According to r2SCAN+rVV10, Fr2SeCl6 [No. 225] has a mean net atomic charge of Fr from Bader analysis of 0.89 e, a mean net atomic charge of Se from Bader analysis of 1.27 e and a mean net atomic charge of Cl from Bader analysis of -0.51 e.

At the r2SCAN+rVV10 level, Ca4P2Se [No. 227] shows a mean net atomic charge of Ca from Bader analysis of 1.45 e, a mean net atomic charge of P from Bader analysis of -2.11 e and a mean net atomic charge of Se from Bader analysis of -1.57 e.

At the DFT-r2SCAN level, NbPdAu [Pnma] shows a mean net atomic charge of Nb from Bader analysis of 1.27 e, a mean net atomic charge of Pd from Bader analysis of -0.50 e and a mean net atomic charge of Au from Bader analysis of -0.76 e.

According to DFT-r2SCAN, InGa2 [No. 65] has a mean net atomic charge of In from Bader analysis of 0.17 e and a mean net atomic charge of Ga from Bader analysis of -0.09 e.

According to DFT-r2SCAN, Ca2Ni2Ga [No. 15] has a mean net atomic charge of Ca from Bader analysis of 1.29 e, a mean net atomic charge of Ni from Bader analysis of -0.98 e and a mean net atomic charge of Ga from Bader analysis of -0.63 e.

According to DFT-r2SCAN, NbV5Ga2 [No. 55] has a mean net atomic charge of Nb from Bader analysis of 0.10 e, a mean net atomic charge of V from Bader analysis of 0.39 e and a mean net atomic charge of Ga from Bader analysis of -1.02 e.

According to r2SCAN+U, CrReO4 [No. 12] has a mean net atomic charge of Cr from Bader analysis of 1.92 e, a mean net atomic charge of Re from Bader analysis of 2.51 e and a mean net atomic charge of O from Bader analysis of -1.11 e.

At the DFT-r2SCAN level, Mo2Ni3Ge [No. 194] shows a mean net atomic charge of Mo from Bader analysis of 0.58 e, a mean net atomic charge of Ni from Bader analysis of -0.33 e and a mean net atomic charge of Ge from Bader analysis of -0.15 e.

According to DFT-r2SCAN, CsIrZnH6 [No. 149] has a mean net atomic charge of Cs from Bader analysis of 0.83 e, a mean net atomic charge of Ir from Bader analysis of 0.15 e, a mean net atomic charge of Zn from Bader analysis of 0.94 e and a mean net atomic charge of H from Bader analysis of -0.32 e.

At the DFT-r2SCAN level, Fe4RhPd5 [No. 12] shows a mean net atomic charge of Fe from Bader analysis of 0.67 e, a mean net atomic charge of Rh from Bader analysis of -0.44 e and a mean net atomic charge of Pd from Bader analysis of -0.45 e.

At the DFT-r2SCAN level, Ti2Ta2Rh [No. 139] shows a mean net atomic charge of Ti from Bader analysis of 1.16 e, a mean net atomic charge of Ta from Bader analysis of -0.39 e and a mean net atomic charge of Rh from Bader analysis of -1.55 e.

According to r2SCAN+rVV10, BaSrAs [P3m1] has a mean net atomic charge of Ba from Bader analysis of 1.06 e, a mean net atomic charge of Sr from Bader analysis of 0.97 e and a mean net atomic charge of As from Bader analysis of -2.02 e.